Computed values

- AlCl3 (space group C2/m): mBJ calculated smallest direct gap 6.504 eV
- HfGe2Si3N8 (space group C2, #5): r²SCAN calculated smallest direct gap 2.563 eV